DFT results

[r2SCAN+rVV10] orthorhombic antipolar Hf₀.₅Zr₀.₅O₂ (space group No. 61, Pbca) containing germanium on 6.25% of its cation sites, lattice-matched to the polar phase's (111) plane under 0% biaxial strain, own minimum-energy orientation, cation disorder from a single Hf₁₅Zr₁₅Ge₂O₆₄ SQS: effective number of nearest neighbors of Ge = 5.7, mean interatomic distance from Ge to its bonded neighbors = 1.950 Å, effective number of nearest neighbors of Hf = 6.8, mean interatomic distance from Hf to its bonded neighbors = 2.137 Å, effective number of nearest neighbors of Zr = 6.8, mean interatomic distance from Zr to its bonded neighbors = 2.150 Å